Computed values

Within PBE+D4, a 2D form of GaSe is found to have a hole effective mass (harmonic mean over directions) of 3.151 m₀. AgCu2AuSn2 (I4mm, no. 107) was studied in PBEsol, where its density of states N(E) averaged over approximately E_F ± 0.2 eV equals 0.315 states/eV per atom.